DFT results

formula  space group  theory  crystallographic density D_x [g/cm³]  E_hull (compound itself excluded from the hull) [meV atom⁻¹]  cohesive energy [eV per atom]  density of states at the Fermi energy [per eV per atom]
AlBeNi2  Fm-3m, #225  r2SCAN  6.15  61  4.68  0.51